| compound | symmetry | method | result |
|---|---|---|---|
| Ti2MoIn | Fm-3m | DFT (r2SCAN) | weighted surface energy of the Wulff shape 2.04 J/m^2; Wulff shape flatness 1; elongation of the Wulff shape 1; degree of sphericity of the equilibrium crystal habit 0.97; E_form (5 nm NP) 0.071 eV/atom |
| ScCo3Si2 | P6/mmm | DFT (r2SCAN) | weighted surface energy of the Wulff shape 2.35 J/m^2; area fraction of the dominant facet family in the Wulff shape 36 %; Wulff shape flatness 1; elongation of the Wulff shape 1.08; degree of sphericity of the equilibrium crystal habit 0.96; E_form (5 nm NP) -0.337 eV/atom |